| crystal | system | method | remark | result |
|---|---|---|---|---|
| a-InGaZnO (In:Ga:Zn = 1:3:2) | O atom (bonded to 1 In, 1 Ga and 1 Zn; 2.95 Å from the defect) (the lower in coupling of 2 such) at an O vacancy holding one H (charge +1; as H on metal; the missing O was bonded to 2 In, 1 Ga and 1 Zn; nearest metals Ga at 1.7 Å, In at 2.1 Å, In at 2.6 Å, Zn at 2.6 Å and Ga at 3.7 Å) | LAK on r2SCAN geometries | such values missed their lab check; a learned potential made the glass | ¹⁷O QCC (C_Q) 4.57 MHz |
| a-InGaZnO (In:Ga:Zn = 2:1:2) | O atom (bonded to 2 In and 2 Zn at 1.92 to 2.26 Å), defect-free, quenched sample 2 | HSE06 on r2SCAN geometries | such values missed their lab check; a learned potential made the glass | ¹⁷O QCC (C_Q) 1.09 MHz |
| a-InGaZnO4 model prepared by cooling at 270 K/ps | O atom (bonded to 2 In and 2 Ga; 3.09 Å from the defect) at an O vacancy holding two H (charge +2; as one H on metal and a hydroxyl; the missing O was bonded to 2 In and 1 Ga; nearest metals Ga at 1.8 Å, In at 2.4 Å, Zn at 2.9 Å, In at 3.0 Å and In at 3.7 Å) | LAK on r2SCAN geometries | such values missed their lab check; a learned potential made the glass | ¹⁷O QCC (C_Q) 3.32 MHz |
| amorphous In-Ga-Zn oxide (In:Ga:Zn = 2:2:1) | O atom (bonded to 1 In, 2 Ga and 1 Zn; 3.84 Å from the defect) at interstitial H (charge -1; as H on metal; nearest metals In at 1.9 Å, In at 2.0 Å, Ga at 2.8 Å, Ga at 3.0 Å and In at 3.3 Å) | HSE06 on r2SCAN geometries | such values missed their lab check; a learned potential made the glass; usually not the lowest form at this charge | ¹⁷O QCC (C_Q) 3.35 MHz |
| amorphous-phase Ga2O3 | O atom (bonded to 3 Ga; 3.72 Å from the defect) at an O vacancy holding one H (charge +1; as H on metal; the missing O was bonded to 3 Ga; nearest metals Ga at 1.7 Å, Ga at 1.8 Å, Ga at 2.4 Å, Ga at 3.0 Å and Ga at 3.1 Å) | HSE06 on r2SCAN geometries | such values missed their lab check; a learned potential made the glass; includes a lasting rearrangement of the glass | ¹⁷O QCC (C_Q) 5.29 MHz |
| a-In-Zn-O (cation ratio In:Zn = 1:2) | O atom (bonded to 2 In and 2 Zn; 3.36 Å from the defect) at an O vacancy holding two H (charge +2; as one H on metal and a hydroxyl; the missing O was bonded to 2 In and 2 Zn; nearest metals Zn at 2.0 Å, In at 2.1 Å, In at 2.6 Å, Zn at 3.0 Å and Zn at 3.0 Å) | HSE06 on r2SCAN geometries | such values missed their lab check; a learned potential made the glass | ¹⁷O QCC (C_Q) 2.43 MHz |
| amorphous In-Zn oxide (In:Zn = 1:3) | O atom (bonded to 2 In and 2 Zn at 1.98 to 2.21 Å), defect-free, quenched sample 2 | r2SCAN | such values missed their lab check; a learned potential made the glass | ¹⁷O QCC (C_Q) 1.43 MHz; EFG tensor asymmetry 0.67 |
| amorphous-phase In2O3 | O atom (bonded to 3 In at 2.05 to 2.15 Å), defect-free, quenched sample 4 | r2SCAN with semicore states | such values missed their lab check; a learned potential made the glass | ¹⁷O QCC (C_Q) 3.70 MHz |